compound; case; theory; remark; core-level Ru 3d5/2 binding-energy shift (relative to the substrate's own line) [eV]; initial-state part of the Ru 3d5/2 shift (relative to the substrate's own line) [eV]; final-state (screening) part of the Ru 3d5/2 shift (relative to the substrate's own line) [eV]
clean RuAl(110); "surface Ru atom (bonded to H, 6 Al and 4 Ru; level with the adsorbate-free surface's top heavy atom) beside reacted Si(OEt)4 (split into C6H15O3Si (on Al and Ru) and C2H5O (on Al and Ru)), coverage 1.00 × 10¹⁴ cm⁻²"; r2SCAN ΔSCF on r2SCAN+rVV10 geometries; "its lab check passed, but had no case like this; other products may be lower"; -0.24; -0.14; -0.10